Calculated properties

Formula & System & Theory & Remark & Result \\
\hline
the gas-phase reaction Zr(NEtMe)4 + NH3 → Zr(NH2)(NEtMe)3 + HNEtMe & - & transition-state theory on r2SCAN-D4//PBE0-D3(BJ) & not checked against measurements; the barrier from the reactants' complex may be much higher & log10 of the rate per molecule in s⁻¹ under 100 Pa of the co-reactant (200 °C) 0.3; log10 of the rate per molecule in s⁻¹ under 100 Pa of the co-reactant (300 °C) 0.5; log10 of the rate per molecule in s⁻¹ under 100 Pa of the co-reactant (400 °C) 0.8 \\
gas-phase reaction Sn(OEt)4 + NH3 → Sn(NH2)(OEt)3 + EtOH & - & transition-state theory on r2SCAN-D4//PBE0-D3(BJ) & not checked against measurements; the saddle lies below the separated products; the barrier from the reactants' complex may be much higher & log10 of the rate per molecule in s⁻¹ under 100 Pa of the co-reactant (200 °C) 2.1; log10 of the rate per molecule in s⁻¹ under 100 Pa of the co-reactant (300 °C) 2.1; log10 of the rate per molecule in s⁻¹ under 100 Pa of the co-reactant (400 °C) 2.2 \\
gas-phase reaction Ge(NEt2)4 + H2O → Ge(NEt2)3(OH) + HNEt2 & - & transition-state theory on ωB97M(2)//PBE0-D3(BJ) & not checked against measurements; the barrier from the reactants' complex may be much higher & log10 of the rate per molecule in s⁻¹ under 100 Pa of the co-reactant (200 °C) -7.7; log10 of the rate per molecule in s⁻¹ under 100 Pa of the co-reactant (300 °C) -6.1; log10 of the rate per molecule in s⁻¹ under 100 Pa of the co-reactant (400 °C) -4.9 \\
gas-phase reaction SiMe2(NMe2)2 + NH3 → SiMe(NH2)(NMe2)2 + CH4 & - & transition-state theory on PBE0-D3(BJ) & not checked against measurements; the barrier from the reactants' complex may be much higher & log10 of the rate per molecule in s⁻¹ under 100 Pa of the co-reactant (200 °C) -21.3; log10 of the rate per molecule in s⁻¹ under 100 Pa of the co-reactant (300 °C) -17.2; log10 of the rate per molecule in s⁻¹ under 100 Pa of the co-reactant (400 °C) -14.3 \\
gas-phase reaction Ru(acac)2(cod) + H2 → RuH(acac)(cod) + Hacac & acac: acetylacetonato, cod: 1,5-cyclooctadiene & transition-state theory on r2SCAN-D4//ωB97M-V & not checked against measurements; oxidative addition wasn't searched & log10 of the rate per molecule in s⁻¹ under 100 Pa of the co-reactant (200 °C) -5.8; log10 of the rate per molecule in s⁻¹ under 100 Pa of the co-reactant (300 °C) -4.1; log10 of the rate per molecule in s⁻¹ under 100 Pa of the co-reactant (400 °C) -2.9 \\
gas-phase reaction Hf(OiPr)4 + H2S → Hf(OiPr)3(SH) + iPrOH & - & transition-state theory on ωB97M-V//PBE0-D3(BJ) & not checked against measurements; the saddle lies below the separated products; the barrier from the reactants' complex may be much higher & log10 of the rate per molecule in s⁻¹ under 100 Pa of the co-reactant (200 °C) -0.3; log10 of the rate per molecule in s⁻¹ under 100 Pa of the co-reactant (300 °C) -0.1; log10 of the rate per molecule in s⁻¹ under 100 Pa of the co-reactant (400 °C) 0.1 \\
gas-phase reaction Nb(OEt)5 + H2O → Nb(OH)(OEt)4 + EtOH & - & transition-state theory on PBE0-D3(BJ) & not checked against measurements; the saddle lies below the separated products; the reactants first form a complex; the barrier from the reactants' complex may be much higher & log10 of the rate per molecule in s⁻¹ under 100 Pa of the co-reactant (200 °C) 3.3; log10 of the rate per molecule in s⁻¹ under 100 Pa of the co-reactant (300 °C) 3.0; log10 of the rate per molecule in s⁻¹ under 100 Pa of the co-reactant (400 °C) 2.8 \\
gas-phase reaction MoI3 + SiH4 → MoHI2 + SiH3I & - & transition-state theory on r2SCAN-D4//PBE0-D3(BJ) & not checked against measurements; the saddle lies below the separated products; oxidative addition wasn't searched & log10 of the rate per molecule in s⁻¹ under 100 Pa of the co-reactant (200 °C) -1.8; log10 of the rate per molecule in s⁻¹ under 100 Pa of the co-reactant (300 °C) -1.0; log10 of the rate per molecule in s⁻¹ under 100 Pa of the co-reactant (400 °C) -0.4 \\
gas-phase reaction AlHMe2 + NH3 → AlHMe(NH2) + CH4 & - & transition-state theory on ωB97M-V//PBE0-D3(BJ) & not checked against measurements; the barrier from the reactants' complex may be much higher & log10 of the rate per molecule in s⁻¹ under 100 Pa of the co-reactant (200 °C) 0.1; log10 of the rate per molecule in s⁻¹ under 100 Pa of the co-reactant (300 °C) 0.6; log10 of the rate per molecule in s⁻¹ under 100 Pa of the co-reactant (400 °C) 1.0 \\
gas-phase reaction InMe2(dmp) + HF → InMeF(dmp) + CH4 & dmp: 3-dimethylaminopropyl & transition-state theory on ωB97M-V//PBE0-D3(BJ) & not checked against measurements; the barrier from the reactants' complex may be much higher & log10 of the rate per molecule in s⁻¹ under 100 Pa of the co-reactant (200 °C) 0.6; log10 of the rate per molecule in s⁻¹ under 100 Pa of the co-reactant (300 °C) 0.9; log10 of the rate per molecule in s⁻¹ under 100 Pa of the co-reactant (400 °C) 1.1 \\
the gas-phase reaction Ge(acac)2 + H2O → Ge(OH)(acac) + Hacac & acac: acetylacetonato & transition-state theory on ωB97M(2)//ωB97M-V & not checked against measurements; the barrier from the reactants' complex may be much higher & log10 of the rate per molecule in s⁻¹ under 100 Pa of the co-reactant (200 °C) -1.9; log10 of the rate per molecule in s⁻¹ under 100 Pa of the co-reactant (300 °C) -1.1; log10 of the rate per molecule in s⁻¹ under 100 Pa of the co-reactant (400 °C) -0.5 \\
the gas-phase reaction TiI4 + H2O → TiI3(OH) + HI & - & transition-state theory on CCSD(T)//PBE0-D3(BJ) & not checked against measurements; the barrier from the reactants' complex may be much higher & log10 of the rate per molecule in s⁻¹ under 100 Pa of the co-reactant (200 °C) -2.1; log10 of the rate per molecule in s⁻¹ under 100 Pa of the co-reactant (300 °C) -1.1; log10 of the rate per molecule in s⁻¹ under 100 Pa of the co-reactant (400 °C) -0.3 \\
the gas-phase reaction HfCp(NMe2)3 + HF → HfF(NMe2)3 + CpH & - & transition-state theory on r2SCAN-D4//PBE0-D3(BJ) & not checked against measurements; the barrier from the reactants' complex may be much higher & log10 of the rate per molecule in s⁻¹ under 100 Pa of the co-reactant (200 °C) 0.9; log10 of the rate per molecule in s⁻¹ under 100 Pa of the co-reactant (300 °C) 1.2; log10 of the rate per molecule in s⁻¹ under 100 Pa of the co-reactant (400 °C) 1.4 \\
the gas-phase reaction SiMeCl3 + H2O → SiCl3(OH) + CH4 & - & transition-state theory on ωB97M-V//PBE0-D3(BJ) & not checked against measurements; the barrier from the reactants' complex may be much higher & log10 of the rate per molecule in s⁻¹ under 100 Pa of the co-reactant (200 °C) -18.3; log10 of the rate per molecule in s⁻¹ under 100 Pa of the co-reactant (300 °C) -14.7; log10 of the rate per molecule in s⁻¹ under 100 Pa of the co-reactant (400 °C) -12.1 \\
gas-phase reaction Mg(OiPr)2 + NH3 → Mg(NH2)(OiPr) + iPrOH & - & transition-state theory on PBE0-D3(BJ) & not checked against measurements; the saddle lies below the separated products; the reactants first form a complex; the barrier from the reactants' complex may be much higher & log10 of the rate per molecule in s⁻¹ under 100 Pa of the co-reactant (200 °C) 2.5; log10 of the rate per molecule in s⁻¹ under 100 Pa of the co-reactant (300 °C) 3.7; log10 of the rate per molecule in s⁻¹ under 100 Pa of the co-reactant (400 °C) 4.5 \\
the gas-phase reaction Ba(Me-amd)2 + H2O → Ba(OH)(Me-amd) + HMe-amd & Me-amd: N,N'-dimethylacetamidinato & transition-state theory on ωB97M-V//PBE0-D3(BJ) & not checked against measurements; the saddle lies below the separated products; the reactants first form a complex; the barrier from the reactants' complex may be much higher; at the collision or kT/h limit & log10 of the rate per molecule in s⁻¹ under 100 Pa of the co-reactant (200 °C) 7.0 \\